| Compound | Symmetry | Case | Theory | Surface energy [J/m²] |
|---|---|---|---|---|
| Cu(NO3)2 (copper(II) nitrate) | No. 61 | (101) surface | r2SCAN+U+rVV10 | 0.29 |
| Y3Pd3Ga8 (001) | No. 71 | - | r2SCAN | 1.29 |